Calculated properties

GeAt2 [P-3m1]
functional: vdW-DF-cx
theoretical band gap: 1.19 eV

orthorhombic MnNiSi
functional: r2SCAN meta-GGA
theoretical band gap: 0.00 eV

NbFe2B4 [Immm]
functional: r2SCAN meta-GGA
theoretical band gap: 0.00 eV

Mg2SnGeP4 [I-4]
functional: HSE06 hybrid DFT
theoretical band gap: 2.27 eV

Ta5Re2Os8Al5 [P4/mmm]
functional: r2SCAN meta-GGA
theoretical band gap: 0.00 eV

TiNiP [Pnma]
functional: r2SCAN meta-GGA
theoretical band gap: 0.00 eV

RbInGeCl6 [P-1]
functional: r2SCAN meta-GGA
theoretical band gap: 1.81 eV

Rh2FeIn [Fm-3m]
functional: r2SCAN meta-GGA
theoretical band gap: 0.00 eV

Na3AlSiO4(CO3) [P21/m]
functional: HSE06 hybrid DFT
theoretical band gap: 6.08 eV

CuAsTeSe [P3m1]
functional: HSE06 hybrid DFT
theoretical band gap: 0.96 eV

Pb3Sb2 [R-3m], spin-restricted
functional: r2SCAN+rVV10
theoretical band gap: 0.00 eV

hexagonal CsNiF3
functional: HSE06 hybrid DFT
theoretical band gap: 6.18 eV